Simulation summary

pristine Ru(0001), surface Ru atom (bonded to H and 9 Ru, and to C of the adsorbate; 0.1 Å above the adsorbate-free surface's top heavy atom; one of 4 alike) beside reacted HfCp2Me2 (split into C11H13Hf (on Ru) and CH3 (on Ru)), surface concentration Γ = 0.99 nm⁻² | PBEsol ΔSCF on r2SCAN+rVV10 geometries (remark: its lab check passed, but had no case like this; other products may be lower) | Ru 3d5/2 core-level binding energy relative to EF (calibrated against one experimental peak) 279.75 eV | ΔEB(Ru 3d5/2) relative to the substrate line -0.24 eV